tetragonal ordered Cd₀.₂Hg₀.₄Zn₀.₄Se in No. 119, (001) plane strained biaxially by -1% by HSE -> theoretical minimum direct energy gap 0.941 eV
rhombohedral AgScS₂ in No. 166 by r2SCAN+D3(BJ) (remark: doubtful: it includes the strain energy of another functional's geometry) -> formation energy from the elements -1.47 eV atom⁻¹
orthorhombic AlAgSeTe in No. 24 by GGA-PBEsol (remark: without LO-TO splitting) -> highest optical phonon frequency at Γ 338 1/cm
trigonal ordered Mg₀.₅Zn₀.₅S in No. 156, [1-100] axis strained uniaxially by +3% by GGA-PBEsol -> lowest optical phonon frequency at Γ (imaginary shown as negative) 73.37 1/cm, directionally averaged lattice thermal conductivity κL at 300 K 13.96 W m-1 K-1, lattice thermal conductivity perpendicular to the c axis at 300 K 15.09 W m-1 K-1, c-axis phonon thermal conductivity κph at T = 300 K 11.68 W m-1 K-1, directionally averaged lattice thermal conductivity at 300 K without isotope scattering 14.49 W m-1 K-1